Q: What does DFT-PBEsol give for Sr2ScRuO6 in Fm-3m (remark: not the ground state)?
A: The frequency of the lowest Γ-point optical mode (negative values denote imaginary frequencies) is -122.8 cm-1.

Q: What does SevenNet-l3i5 (machine-learned potential) give for monoclinic BaAgPSe₃ in P2₁/m, No. 11?
A: The frequency of the lowest Γ-point optical mode (negative values denote imaginary frequencies) is -179.0 cm-1.

Task: estimate the PET-OMAD-S (machine-learned potential) result for Y6ZnGeN8 in P-42m.
Answer: frequency of the lowest Γ-point optical mode (negative values denote imaginary frequencies) 74.82 cm-1, Tr(κL)/3 at 300 K 4.908 W m-1 K-1, lattice thermal conductivity perpendicular to the c axis at 300 K 5.464 W m-1 K-1, lattice thermal conductivity parallel to c (300 K) 3.796 W m-1 K-1 and directionally averaged lattice thermal conductivity at 300 K without isotope scattering 4.927 W m-1 K-1

Q: What does DFT-r2SCAN give for orthorhombic ordered HfTa₀.₅Nb₀.₅Ge in Immm, No. 71 (strained +3% in shear between [001] and [010])?
A: The frequency of the lowest Γ-point optical mode (negative values denote imaginary frequencies) is 91.87 cm-1.